Compound & Space group & Method & Result & expt. \\
\hline
SrPt2CuGa4 & R-3m & r²SCAN & calculated band gap 0.00 eV & - \\
CsNaPuBr6 & #163 & r2SCAN+rVV10 & NN Pu–Br separation 2.76 Å; NN Na–Br separation 2.92 Å; NN Cs–Br separation 3.56 Å & - \\
Ni2MnIrO8 & #65 & r2SCAN+U & ρλ along the worst axis 39.0 ×10⁻¹⁶ Ω m²; current spin polarisation P 17 % & - \\
germanium dioxide & #119 & r²SCAN & calculated Eg^dir 4.51 eV & GeO2 (rutile, P42/mnm): optical gap = 5.35 eV (direct-allowed transition) \\
Hf4GeP & #124 & r²SCAN & absolute value of eQV_zz/h at the germanium nucleus 59.3 MHz; frequency of the uppermost Ge NQR line 9.88 MHz; electric field gradient Vzz at P 6.88 ×10²¹ V/m²; P quadrupolar asymmetry parameter ηQ 0.00 & - \\
ThSi2-type barium digermanide & - & r²SCAN & imaginary dielectric function ε2 (interband only) at 0.5 eV 34; imaginary dielectric function ε2 (interband only) at 0.75 eV 28; imaginary dielectric function ε2 (interband only) at 1 eV 31; imaginary dielectric function ε2 (interband only) at 1.25 eV 24; imaginary dielectric function ε2 (interband only) at 1.5 eV 21; imaginary dielectric function ε2 (interband only) at 2 eV 9.2 & - \\
AgBi3O2(PO4)2 & #1 & r2SCAN shifted to the HSE06 gap & n at 589 nm along the indicatrix axis 33° from the crystallographic c axis 2.03; index of refraction at 589 nm along a principal axis tilted 43° from a 2.07; 589 nm refractive index along an indicatrix axis inclined at 35° to b 2.11 & - \\
Ta3Zn4 & I4/mmm & r²SCAN & unscreened plasma energy of the conduction electrons 5.21 eV; lowest of the three principal unscreened plasma energies 3.36 eV; position of the lowest plasmon resonance 18.09 eV; solar energy absorption of an opaque layer 42 %; luminous transmittance of a 10 nm thick film 24 %; width of the hyperbolic region 0.00 eV & - \\
Ti4Mo5 & C2/m & r²SCAN & ρλ along the worst axis 12.9 ×10⁻¹⁶ Ω m² & - \\
CuGeO3 & Pbam & r2SCAN shifted to the HSE06 gap & refractive index along the a axis at 589 nm 1.78; RI at 589 nm (along b) 1.87; c-axis refractive index at 589 nm 1.95 & - \\
Mg4SnSb & #123 & r²SCAN & width of the hyperbolic region 0.00 eV; absorptive part ε2 of the interband dielectric function averaged from 800 to 2500 nm 4.4 & - \\
Na2FeSnO4 & #10 & r2SCAN+U & VB1–VB2 splitting in the spin channel of the VBM 0.47 eV & - \\